Formula	Symmetry	Case	measured	Functional	Remark	Result
Ge2SnF8	C2/m	sheet, number of layers: 3	-	r2SCAN+rVV10+SOC	-	VBM depth below vacuum 7.37 eV
ZrRuSb	F-43m	Pb substituting for Sb, 25% Pb	-	r2SCAN	-	density of states within about 0.4 eV of the Fermi energy 1.103 states/eV per atom
Ti3Ta4NbC4 (titanium tantalum niobium carbide)	P3m1	-	-	HSE06	-	formation energy -0.76 eV/atom
YInO3 (yttrium indate)	P6_3cm	Gd substituting for Y (Gd_Y) (site 2 of 2), 1 of 6 replaced	-	r2SCAN	-	M_tot per cell 7 Bohr magnetons; largest atomic spin magnetic moment 6.930 Bohr magnetons
BaMgPtGe2 (barium magnesium platinum germanide)	I-4m2	(100) slab, 6.6 Å thick	-	r2SCAN	-	mean NN distance 2.741 angstrom; slab thickness between the outermost nuclei 4.898 angstrom; closest atom–atom distance 2.516 angstrom
La6IrTe2	P-62m	-	-	PBEsol	-	volume per atom 29.2 Å³/atom
SrFeCr2O8 (strontium iron chromium oxide)	P-3	-	-	r2SCAN	-	density of states within about 0.4 eV of the Fermi energy 0.255 states/eV per atom; spin polarisation in the vicinity of the Fermi level -99.24 %; largest atomic spin magnetic moment 3.781 Bohr magnetons
CsMgH3	R-3m	-	-	r2SCAN	-	formation energy -0.34 eV/atom
Sc2Se3 (scandium sesquiselenide)	Fddd	(010) slab, 10.7 Å thick	bulk Sc2Se3 (Fddd): band gap = 2.13 eV	HSE06	-	calculated band gap E_g 1.76 eV
Ca2HfO4	Pbam	(100) surface, 5.7 Å film	-	vdW-DF-C09	-	γ_surf 1.84 J m⁻²
intermetallic IrIn	C2/m	(010) slab, 8.9 Å thick	-	HSE03	-	electron work function 4.62 eV
intermetallic YPt2Cu2	I4/mmm	-	-	PBEsol	-	density of states within about 0.2 eV of the Fermi energy 0.342 states/eV per atom; modulus of rigidity (Hill average) 36.05 GPa; VRH-averaged elastic modulus E 99.89 GPa; elastic tensor component C11 166.8 GPa; elastic tensor component C12 118.5 GPa; elastic tensor component C13 134.1 GPa
Mg2Au3Bi	P4/mmm	(101) surface, 12.7 Å film	-	PBEsol	-	electron work function 3.83 eV
HfZrNb2Sn2	I4mm	neutral Nb-on-Sn antisite (next to 1 Hf, 4 Nb and 4 Zr), 30-atom cell	-	r2SCAN	-	density of states within about 0.4 eV of the Fermi energy 0.607 states/eV per atom
intermetallic SrCa7	Fm-3m	La substituting for Sr (La_Sr), 1 of 4 replaced	-	HSE06	doubtful: it includes the strain energy of another functional's geometry	substitutional energy 0.24 eV
ZrTi2VS8 (zirconium titanium vanadium sulfide)	P-1	neutral missing S atom (Va_S) (site 3 of 4), vs. pure elements, 36 atoms/cell	-	r2SCAN+D3(BJ)-ATM	doubtful: it includes the strain energy of another functional's geometry	defect formation enthalpy ΔH_f 1.72 eV